Formula & System & Theory & Remark & Result \\
\hline
porous OSG (SiCOH) with CH3/Si = 2/3 (Si$_{27}$C$_{18}$O$_{45}$H$_{54}$ cell) & reaction Si-CH3 + H2 → Si-H + CH4 of one molecule with one Si-CH3 bond, one bond chosen as representative, 1.84 Å long, coordination 3 O + 1 C at the attacked Si and 3 H + 1 Si at the leaving C, angles to the bond at that C 111°, 111°, 111° & r2SCAN+rVV10 & this method missed its lab check on reaction energies; the glass is a bond-switching model & Gibbs free energy of reaction at 25 °C with the byproduct released to the gas phase and each gas at 1 bar 0.10 eV; Gibbs free energy of reaction at 400 °C with the byproduct released to the gas phase and each gas at 1 bar 0.08 eV; Gibbs free energy of reaction at 900 °C with the byproduct released to the gas phase and each gas at 1 bar 0.11 eV \\
the (10-12) twin boundary in WC-type MoP & - & LAK + Landauer transport & the same calculation in r2SCAN missed its lab check on pure metals' clean boundaries & resistance-area product 1.12 fΩ m²; average probability of electron reflection 44.3 %; G/A (Landauer) 0.3938 ×10¹⁵ S/m² \\
the reaction SiH4* + F* → SiH3* + HF* on Mo(110) precovered with 10.7 F per nm² & 1.12 nm² cell & harmonic transition-state theory on RPBE//rev-vdW-DF2 & an adsorbed state may be short-lived; the layer rearranges into a higher form than its reference, and a lower one may exist; the layer has a lower arrangement that the search missed; the barrier may be too high, as the path starts above the reactants' lowest state; only an estimate, as no saddle converged & base-10 logarithm of the per-site reverse rate constant in s⁻¹ at 300 °C and unit coverages -2.8 \\
B3 AlP & Zn incorporated on the Al sublattice (Zn$_{\mathrm{Al}}$), chemical potentials referenced to the elemental phases & rev-vdW-DF2 with HSE06 band edges & not checked against measurements & midgap formation energy 1.26 eV; most stable charge state with the Fermi level at midgap -1 e \\
amorphous indium gallium zinc oxide with an atomic ratio of In:Ga:Zn = 3:1:2 & O atom (of a hydroxyl; neighbours Zn at 1.94 Å (which has 4 O), Zn at 2.11 Å (4 O), In at 2.30 Å (6 O); H at 0.975 Å; 0.98 Å from the defect) at interstitial H (charge +1; as a hydroxyl; nearest metals Zn at 2.3 Å, Zn at 2.5 Å, Zn at 2.5 Å, In at 2.6 Å and In at 2.7 Å) & r2SCAN with half a core hole & such values missed their lab check; a learned potential made the glass & chemical shift of the O K absorption edge onset vs. the same atom with the defect absent 2.14 eV; O K-edge absorption centroid shift relative to the same atom without the defect 1.41 eV \\
the reaction CHCHCCH* + O* → CHCCHC* + OH* on Ir(211) & - & RPBE//rev-vdW-DF2 & - & transition-state energy relative to the separately adsorbed reactants 1.28 eV \\
amorphous In-Ga-Zn oxide (In:Ga:Zn = 1:1:2) & Zn atom (bonded to 4 O; 2.56 Å from the defect) at interstitial H (charge +1; as a hydroxyl; nearest metals Zn at 2.6 Å, In at 2.6 Å, In at 2.8 Å, Zn at 2.8 Å and Ga at 3.0 Å) & LAK on r2SCAN geometries & such values missed their lab check; a learned potential made the glass; the sign means little, as η is near 1 & ⁶⁷Zn C_Q 25.5 MHz \\
F at a subsurface interstitial site of the Ni/Si-terminated NiSi(111) surface & axes b < a < c, the most weakly bound atom of an adsorbed layer of 5.2 F atoms/nm² (4 per cell), with the others left on the surface, most stable site up to 2.15 Å deep & rev-vdW-DF2 & metastable, as a structure with another adatom moved lies lower & lowest of the three vibrational frequencies of F (host atoms fixed) 206 cm^-1; median of the three fluorine vibration frequencies in the rigid-lattice approximation 297 cm^-1; frozen-host frequency of the hardest of the three vibrational modes of the fluorine atom 452 cm^-1 \\
Si-for-Hf substitution in a monoclinic HfO$_{2}$(010) stack with W(110) electrodes on both sides & 2.8 Å from the outer electrode plane, interface 1, nearest neighbours 5 O, 9.4×10¹³ per cm² & DFT-HSE06 & one site in one model; includes another atom's leaving its site & number of electrons the electrode gains from the defect, from Bader analysis -0.67; net atomic charge of Si from Bader analysis 2.24 e \\
gas-phase dissociation ZrCl3(dmp)⁺ → ZrCl3 + dmp⁺ (rearranged) & dmp: 3-dimethylaminopropyl & ωB97M-V//ωB97X-D3(BJ) & not checked against measurements & energy of dissociation at 0 K 0.73 eV \\
fcc Rh & Mn-vacancy pair (Mn$_{\mathrm{Rh}}$–v$_{\mathrm{Rh}}$), in the lowest-lying minimum on its diffusion path & DFT-r2SCAN & - & local moment of the impurity atom 3.7 μ_B; difference in total spin moment between the defective and perfect supercells, M(defect) − M(perfect) 2.0 μ_B \\
gaseous MgH(NMe2) & name: (dimethylamido)hydridomagnesium & binary-encounter-Bethe (BEB) theory on Hartree-Fock orbitals with an ωB97M-V threshold & not checked against measurements & electron-impact TICS at 8 eV 0.107 Å²; electron-impact TICS at 10 eV 0.579 Å²; electron-impact TICS at 12 eV 1.23 Å²; electron-impact TICS at 15 eV 2.61 Å²; electron-impact TICS at 20 eV 5.21 Å²; electron-impact TICS at 30 eV 8.68 Å² \\